* Gd3NbO7 in C2221, #20, pressurized to 10 GPa: HSE06 hybrid DFT maximum atom-resolved spin moment 6.838 μB
* MnHg3Se4 in P-43m, #215, AFM stacking of FM (110) layers: WC maximum atom-resolved spin moment 4.269 μB
* Ca2CoAlO6 in C2/m, on the lattice of Ca2IrAlO6: HSE06 hybrid DFT (remark: doubtful: the run may have ended in a false, metastable or unconverged electronic or spin state) maximum atom-resolved spin moment 1.038 μB
* PuGe2 in C2/c, #15, +2.25% uniaxial deformation along [001]: DFT-LDA maximum atom-resolved spin moment 4.908 μB